| Compound | Symmetry | Functional | Orbital-resolved DOS at E_F for V 3d (eV⁻¹ per V atom) | Orbital-resolved DOS at E_F for Mn 3d (eV⁻¹ per Mn atom) | Orbital-resolved DOS at E_F for Ge 4s (eV⁻¹ per Ge atom) | Orbital-resolved DOS at E_F for Ge 4p (eV⁻¹ per Ge atom) |
|---|---|---|---|---|---|---|
| V6MnGe | Pm-3 | DFT-r2SCAN | 0.75 | 0.90 | 0.016 | 0.097 |